Crystal, System, Theory, Remark, Result
N occupying the oxygen site in amorphous 1:3:2 In-Ga-Zn oxide, "O site coordinated by one Ga (1.85 Å), two In (2.06, 2.12 Å) and one Zn (2.47 Å) in the pristine host, Fermi level at CBM, relative to ½N2 and ½O2", r2SCAN, "a learned potential made the glass; not checked against measurements, and a related check on crystals missed; a single hole may be bound too weakly; one site in one model", formation energy in charge state 0 4.55 eV
alpha-quartz silica, "Zr_Si-V_Si pair, charge -1, spin 1/2, about C1 symmetry, nucleus: Zr with 6 O at 1.96 to 2.42 Å, part of the defect, 2.42 Å from the atom with the most spin", PBEsol on HSE06 geometries, the isotropic part is numerically unsure by about 3 MHz; the isotropic part lacks core polarization, ⁹¹Zr isotropic hyperfine coupling constant 3.25 MHz